PET-OMat-S (machine-learned potential) predicts that TiZrNbN2 [R3m] has a G_Hill of 97.05 GPa, an isotropic Young's modulus in the Voigt–Reuss–Hill (VRH) scheme of 252.7 GPa, an elastic tensor component C11 of 364.4 GPa, an elastic tensor component C12 of 118.8 GPa, an elastic tensor component C13 of 149.2 GPa and an elastic tensor component C33 of 350.2 GPa.
SevenNet-l3i5 (machine-learned potential) predicts that Al5Ga2P6As [R3m] has a G_Hill of 39.33 GPa, an isotropic Young's modulus in the Voigt–Reuss–Hill (VRH) scheme of 101.3 GPa, an elastic tensor component C11 of 142.7 GPa, an elastic tensor component C12 of 54.71 GPa, an elastic tensor component C13 of 42.96 GPa and an elastic tensor component C33 of 150.2 GPa.
SevenNet-0 (machine-learned potential) predicts that NbMn3Pd12 [P4/mmm] has a G_Hill of 39.19 GPa, an isotropic Young's modulus in the Voigt–Reuss–Hill (VRH) scheme of 106.2 GPa, an elastic tensor component C11 of 154.6 GPa, an elastic tensor component C12 of 111.0 GPa, an elastic tensor component C13 of 107.1 GPa and an elastic tensor component C33 of 142.9 GPa.
SevenNet-l3i5 (machine-learned potential) gives MnFe3Co [I4mm] (remark: doubtful: it relaxed to a cell whose proportions differ from the given one's by over 8%) a G_Hill of 72.05 GPa, an isotropic Young's modulus in the Voigt–Reuss–Hill (VRH) scheme of 195.9 GPa, an elastic tensor component C11 of 302.1 GPa, an elastic tensor component C12 of 209.8 GPa, an elastic tensor component C13 of 214.2 GPa and an elastic tensor component C33 of 238.5 GPa.